beta-cobalt aluminide (on the lattice of CoFe) was studied in r2SCAN, where its net moment equals 0.07 μB/atom. Within PBEsol, ZrTa2W2Cr in C2/m is found to have a calculated band gap of 0.00 eV. Within PET-MAD-S 1.6 (machine-learned potential), CdZnTe2 in P3m1 (+0.75% uniaxial strain along [11-20]) is found to have a volume of 31.9 Å³/atom. Within PBEsol, AlN2Y in P3m1 is found to have a static permittivity of 12.4. Within LDA, BaSrTi2O6 in P4/mmm is found to have a mean electron mass of 0.52 m_e. Within PBEsol, GeMg2O6Si in R3 (-3.6% biaxial strain in the (0001) plane, other dimensions held) is found to have a calculated band gap of 5.48 eV. 1T-HfSe2 in P-3m1 (-1.5% uniaxial strain along [11-20]) was studied in rev-vdW-DF2, where its volume equals 24.7 Å³/atom. Al2HfO6Sr in P4/mmm was studied in PBE (remark: doubtful: it includes the strain energy of another functional's geometry), where its energy of formation equals -2.98 eV/atom. Within PBE, GaS2Se2V in P-6m2 is found to have a net moment of 0.22 μB/atom. BIN2Sr2 in R-3m was studied in PBEsol, where its static permittivity equals 8.0. Within PBE, RbMnTe2 in I-4m2 (+2% biaxial strain in the (100) plane) is found to have a density of states within about 0.2 eV of the Fermi level of 0.431 states/eV per atom, a mean Fermi velocity of 3.641 10⁵ m/s, a spin polarisation near the Fermi level of 99.98 %, a largest spin moment on one atom of 3.783 μB, an energy relative to the unstrained cell of 2.616 meV/atom and a mean in-plane stress, positive in tension of 0.717 GPa. zinc silicon nitride in P-6m2 was studied in PBE+D3(BJ), where its energy of formation equals 0.37 eV/atom. Within LDA, Fe3LaSi2 in P6/mmm (spins alternating (0001) planes) is found to have a net moment of 0.00 μB/atom. BaBrCl in P4/nmm was studied in vdW-DF-cx, where its volume equals 30.5 Å³/atom. Within PET-OMat-S+D3(BJ) (machine-learned potential), CaLiSb in P4/nmm (+1% biaxial strain in the (001) plane) is found to have a lowest optical phonon at the zone centre (negative if imaginary) of 82.22 cm⁻¹. potassium lutetium sulfide in R-3m (+3% biaxial strain in the (10-10) plane, other dimensions held) was studied in PET-OMat-S+D3(BJ) (machine-learned potential), where its energy relative to the unstrained cell equals 15.24 meV/atom and its mean in-plane stress, positive in tension equals 3.128 GPa. Within PBEsol, yttrium orthoaluminate in Pnma (remark: without LO-TO splitting) is found to have a top optical phonon of 716 cm-1. Within SCAN, Br3ClNa4 in Pm-3m (+2% biaxial strain in the (001) plane) is found to have a volume of 25.4 Å³/atom. Within PBE, Nb3WO8 in P2/m (remark: doubtful: it includes the strain energy of another functional's geometry) is found to have an energy of formation of -2.35 eV/atom. Within GFN1-xTB (tight binding), MoSSe in P-6m2 (remark: doubtful: it relaxed to a cell whose proportions differ from the given one's by over 8%) is found to have a lowest optical phonon at the zone centre (negative if imaginary) of 19.41 cm⁻¹. N6TiZr5 in Pmmm was studied in revPBE, where its density of states within about 0.4 eV of the Fermi level equals 0.342 states/eV per atom. Within PBEsol, a sheet of WS2 (remark: without LO-TO splitting) is found to have a top optical phonon of 438 cm-1. Al3As4In in P-4m2 was studied in PET-OMAD-S (machine-learned potential), where its lowest optical phonon at the zone centre (negative if imaginary) equals 52.58 cm⁻¹. Within PBE+D3(BJ), AuO2V in R-3m is found to have a volume of 13.3 Å³/atom.